First-principles data

Calculations on the (110) surface of WRu2Zn (Fm-3m) (4.3 Å film) with r2SCAN meta-GGA yield an average nearest-neighbor distance of 2.471 Å, a slab thickness d between the centres of the outermost atoms of 2.725 Å and a minimum distance between any two atoms of 2.401 Å.

With HSE06 hybrid DFT, we obtain for a (11-20)-oriented Ag2Cl6MnPb surface (R-3) (t_film = 13.3 Å) an average nearest-neighbor distance of 2.536 Å, a slab thickness d between the centres of the outermost atoms of 12.90 Å and a minimum distance between any two atoms of 2.366 Å.